- phenacite-type germanium nitride: SevenNet-l3i5 (machine-learned potential) energy relative to the P31c phase -3.01 meV/atom
- gamma-silicon nitride: DFT-PBE (remark: doubtful: it includes the strain energy of another functional's geometry) energy relative to the P31c phase 144.6 meV/atom
- Sn3N4 (I-43d): DFT-PBE (remark: doubtful: it includes the strain energy of another functional's geometry) energy relative to the P31c phase 17.76 meV/atom